DFT results

We ran BLYP on the (110) tetragonal Al5Pd4Co surface in P4/mmm (8.5 Å film) (remark: doubtful) and found that its workfunction is 4.15 eV.
When a substitutional Hg impurity at the In site (HgIn) in rhombohedral GaInSc2N4 in R3m (1 in 4) is calculated with B3PW91, the theoretical largest spacing between adjacent energy levels near the Fermi level is 1.275 eV, the theoretical highest occupied to lowest unoccupied eigenvalue gap is 0.000 eV, the total spin moment ms of the cell is 1 μ_B and the largest single-site spin moment (m_max) is 0.153 μ_B.